First-principles data

6-layer stack of BN in Ab Bc Ca Ab Bc Ca stacking, stacking sequence read from the bottom up, capital letters denote anions | r2SCAN+rVV10 (remark: not checked against measurements) | valence band maximum relative to the vacuum above (at K): -5.480 eV | share of the valence band maximum on layer 1 from the bottom: 100 % | share of the valence band maximum on layer 2 from the bottom: 0.00 % | share of the valence band maximum on layer 3 from the bottom: 0.00 % | share of the valence band maximum on layer 4 from the bottom: 0.00 % | share of the valence band maximum on layer 5 from the bottom: 0.00 %
a 5-layer stack of WSe2 in AbA BcB CaC AbA BaB stacking, sites lettered from the bottom, anions in capitals | HSE06 on r2SCAN+rVV10 geometries (remark: not checked against measurements) | valence band maximum relative to the vacuum above (at Γ): -5.276 eV | share of the valence band maximum on layer 1 from the bottom: 1 % | share of the valence band maximum on layer 2 from the bottom: 12 % | share of the valence band maximum on layer 3 from the bottom: 34 % | share of the valence band maximum on layer 4 from the bottom: 41 % | share of the valence band maximum on layer 5 from the bottom: 12 %
parallel bilayer of H-WTe2 on H-MoTe2 in AbA BcB stacking, site order bottom to top, uppercase = anion, coherently strained layers | LDA (remark: not checked against measurements) | valence band maximum relative to the vacuum above: -4.963 eV | conduction band minimum relative to the vacuum above: -4.016 eV
0°-aligned PtSe2-on-GaSe heterobilayer in the AbbA CaB registry, site order bottom to top, uppercase = anion, coherently strained layers | r2SCAN+rVV10 (remark: not checked against measurements) | valence band maximum relative to the vacuum above (at 0.21 of the way from Γ to K): -5.722 eV | share of the valence band maximum on layer 1 from the bottom: 46 % | share of the valence band maximum on layer 2 from the bottom: 55 % | conduction band minimum relative to the vacuum above (at 0.48 of the way from Γ to M): -4.393 eV | share of the conduction band minimum on layer 1 from the bottom: 5 % | share of the conduction band minimum on layer 2 from the bottom: 95 %
a parallel bilayer of PtS2 on HfS2 in AbC AbC stacking, sites lettered from the bottom, anions in capitals, strained to a common lattice | optB86b-vdW (remark: not checked against measurements) | valence band maximum relative to the vacuum above: -6.318 eV | conduction band minimum relative to the vacuum above: -5.475 eV
anti-aligned PtS2 bilayer in the AbC AcB registry, compressed along the stacking direction at 2 GPa, stacking written bottom first, anions in caps | HSE06 on r2SCAN+rVV10 geometries (remark: not checked against measurements) | valence band maximum relative to the vacuum above (at 0.23 of the way from Γ to K): -6.234 eV | share of the valence band maximum on layer 1 from the bottom: 54 % | share of the valence band maximum on layer 2 from the bottom: 46 % | conduction band minimum relative to the vacuum above (at 0.50 of the way from Γ to M): -4.470 eV | share of the conduction band minimum on layer 1 from the bottom: 41 % | share of the conduction band minimum on layer 2 from the bottom: 59 %
stack of MoS2, MoS2 and WS2 (bottom to top) in AbA BcB CaC stacking, site order bottom to top, uppercase = anion, coherently strained layers | HSE06 on r2SCAN+rVV10 geometries (remark: not checked against measurements) | valence band maximum relative to the vacuum above (at Γ): -5.782 eV | share of the valence band maximum on layer 1 from the bottom: 9 % | share of the valence band maximum on layer 2 from the bottom: 47 % | share of the valence band maximum on layer 3 from the bottom: 44 % | conduction band minimum relative to the vacuum above (at K): -4.295 eV | share of the conduction band minimum on layer 1 from the bottom: 100 %
4-layer MoS2 with AbA BaB AbA BaB stacking, stacking sequence read from the bottom up, capital letters denote anions | optB86b-vdW (remark: not checked against measurements) | valence band maximum relative to the vacuum above: -5.544 eV | conduction band minimum relative to the vacuum above: -4.530 eV